Calculated properties

When ordered Hf$_{0.5}$Zr$_{0.5}$N (space group C2/m, #12) (C2/m atomic arrangement) is calculated with rev-vdW-DF2 (remark: doubtful: it includes the strain energy of another functional's geometry), the ΔE vs. C2 order is -0.134 meV atom⁻¹.

When ordered In$_{0.4}$Ga$_{0.4}$Al$_{0.2}$Sb (space group F222, #22) is calculated with PBEsol0 (remark: doubtful: it includes the strain energy of another functional's geometry), the ΔE vs. C2 order is -2.093 meV atom⁻¹.

We ran r2SCAN meta-GGA on ordered Ta$_{0.25}$Nb$_{0.75}$P (space group P1, #1) (Cm atomic arrangement) and found that its ΔE vs. C2 order is -0.058 meV atom⁻¹.

When TiIrBr$_{6}$ (space group C2/c, #15) is calculated with DFT (PBEsol) (remark: doubtful: it includes the strain energy of another functional's geometry), the ΔE vs. C2 order is -25.64 meV atom⁻¹.

We ran PET-OMAD-S (machine-learned potential) on ordered CdSnAs$_{0.5}$P$_{1.5}$ (space group Fmm2, #42) and found that its ΔE vs. C2 order is 16.67 meV atom⁻¹.

We ran MACE-MPA-0 (machine-learned potential) on ordered TiSi$_{0.5}$Ge$_{1.5}$ (space group C222, #21) and found that its ΔE vs. C2 order is -0.174 meV atom⁻¹.

We ran PET-MAD-S 1.6 (machine-learned potential) on ordered NbAs$_{0.25}$P$_{0.75}$ (space group Cc, #9) (Cc-type order, 38% pairs of dissimilar atoms) and found that its ΔE vs. C2 order is -5.753 meV atom⁻¹.